Simulation summary

Formula & System & Functional & Mean Bader charge on Er atoms [e] & Mean Bader charge on Zr atoms [e] & Mean Bader charge on O atoms [e] \\
\hline
antipolar orthorhombic (Pbca) ZrO2 with Er on 6.25% of the cation sites and compensating vacancies on 1.56% of the O sites & clamped to the polar phase's (001) plane at -2% biaxial strain, in its own lowest orientation, one quasi-random Zr30Er2O63 cell & r2SCAN+rVV10 & 2.20 & 2.69 & -1.35 \\